Calculated properties

PBEsol gives adsorbed atomic Cl on the (110) surface of RuAl (Pm-3m) (unreconstructed, with the step along [1-11], on the vicinal (5 4 -1) surface with terraces 10.9 Å wide, one Cl per 10.3 Å of step, with Cl at the step, bonded to 1 Ru of the step's foot, 1 Ru of the terrace and 1 Ru of the step's edge) (remark: converged only to about 0.04 eV) a change in work function (Φ − Φ<sub>clean</sub>) of -0.03 eV.
PBEsol predicts that adsorbed Cl* on the (100) facet of titanium nitride (Fm-3m, no. 225) (unreconstructed vicinal (501) face with terraces 10.5 Å across, ledges along [010] decorated with one Cl per 8.4 Å, each binding to 1 Ti in the edge row and 1 Ti at the foot of the ledge) (remark: converged only to about 0.04 eV) has a change in work function (Φ − Φ<sub>clean</sub>) of 0.57 eV.
PBEsol gives the solute Pd on the (111) surface of Cu (Fm-3m) (unreconstructed, with the B step (close-packed, with a triangular microfacet), on the vicinal (332) surface with terraces 11.7 Å wide, one Pd per 7.6 Å of step, with Pd as an adatom on the terrace, in an fcc hollow) (remark: converged only to about 0.04 eV) a change in work function (Φ − Φ<sub>clean</sub>) of -0.17 eV.
PBEsol gives the solute Mo on the (111) surface of Rh (Fm-3m) (unreconstructed, with the B step (close-packed, with a triangular microfacet), on the vicinal (332) surface with terraces 12.3 Å wide, one Mo per 8.0 Å of step, with Mo attached to the step as an adatom) (remark: converged only to about 0.04 eV) a change in work function (Φ − Φ<sub>clean</sub>) of -0.15 eV.